First-principles data

molecular O₂ at an interstitial site in a-In-Ga-O (In:Ga atomic ratio 1:2), mean of void-adjacent sites
functional: HSE06 + transition-state theory with r²SCAN prefactors
remark: a learned potential made the glass; not checked against measurements; it may sooner change its charge at most sites; a lower hop is often missed; one hop doesn't show how mobile it is
log10 rate of the lowest-barrier O₂ diffusion hop, in s⁻¹, charge state 0, T = 100 °C: -9.3
log10 rate of the lowest-barrier O₂ diffusion hop, in s⁻¹, charge state 0, T = 250 °C: -3.2
log10 rate of the lowest-barrier O₂ diffusion hop, in s⁻¹, charge state 0, T = 400 °C: 0.2

monoclinic hafnium(IV) oxide (P2₁/c), Bi_Hf center, charge 0, spin 1/2, about C1 symmetry, nucleus: O with 2 Hf at 2.03 to 2.11 Å and 1 Bi at 2.13 Å, 2.13 Å from the atom with the most spin
functional: r²SCAN on HSE06 geometries
remark: this charge is never the stable one
C_Q(¹⁷O): -3.79 MHz
local spin population from Voronoi analysis: 0.104 electrons

hexagonal gallium mononitride, Pd_Ga center, charge +1, spin 1, about C3v symmetry, nucleus: Ga with 4 N at 1.93 to 1.94 Å, 3.24 Å from the atom with the most spin, mean of 6 alike
functional: HSE06
remark: the isotropic part lacks core polarization
isotropic hyperfine parameter a(⁶⁹Ga): -15.2 MHz
Ga-69 dipolar hyperfine constant A_dip (A∥ = A_iso + 2A_dip): 1.26 MHz

clean (100) surface of TiN, C atom (bonded to 3 H and N; one of 4 alike) of intact adsorbed Hf(NEtMe)4, adsorbed at an areal density of 0.56/nm²
functional: PBEsol ΔSCF on r²SCAN+rVV10 geometries
remark: not checked against measurements; the hole is probably overscreened in this small cell
core-level C 1s binding-energy shift (relative to C bonded to 3 H and N in gaseous Hf(NEtMe)4, a mean over 4 such atoms, after adding the adsorbate-free surface's work function): -1.50 eV

2-cation-layer free-standing (100) slab of α-PbO₂-structured SnO₂ (Pbcn), Miller indices referred to a 4.7 × 5.7 × 5.2 Å cell, clean surface
functional: PBEsol on r²SCAN+rVV10 geometries
remark: not checked against measurements
E_surf (mean of both faces): 1.63 J m-2
total energy minus that of the bulk rutile (P42/mnm) phase: 1566.7 meV per cation
energy of the bulk counterpart above bulk rutile (P42/mnm): 42.4 meV per cation
vacuum-level difference ΔE_vac between the two sides (absolute value): 0.00 eV

amorphous InGaZnO_x (In/Ga/Zn molar ratio 2/3/1), In atom (bonded to 6 O; 3.72 Å from the defect) at an O vacancy holding one H (charge +1; as H on metal; the missing O was bonded to 2 In and 2 Ga; nearest metals Ga at 1.9 Å, In at 2.3 Å, Ga at 2.5 Å, In at 2.8 Å and Ga at 3.6 Å)
functional: HSE06 on r²SCAN geometries
remark: such values missed their lab check, which had only other elements; a learned potential made the glass
¹¹⁵In C_Q: -279 MHz

elemental tantalum (Ta) (Im3̄m), S–vacancy complex, S coordinated by 5 Ta, vacancy formation energy included, S referenced to gas-phase S₂
functional: PBEsol on rescaled r²SCAN geometries
remark: not checked against measurements
energy of solution ΔE_sol (ZPE not included): -0.69 eV
dissolution energy with r2SCAN zero-point correction: -0.67 eV

surface reaction SiH₄* + F* ⟶ SiH₃* + HF* over Si-terminated TaSi₂(101̄2) with 15.7 nm⁻² of preadsorbed F, simulation cell of 1.53 nm² in the surface plane
functional: RPBE//rev-vdW-DF2
remark: the surface itself rearranges; the layer rearranges into a lower form than its reference; an adsorbed state may be short-lived; it may split as it lands; the layer rearranges into a higher form than its reference, and a lower one may exist; the layer has a lower arrangement that the search missed; the search may have missed a lower arrangement of the layer; may include a further rebuilding of the surface; a lower path, on which other bonds change too, may exist
transition-state energy relative to the separately adsorbed reactants: 3.22 eV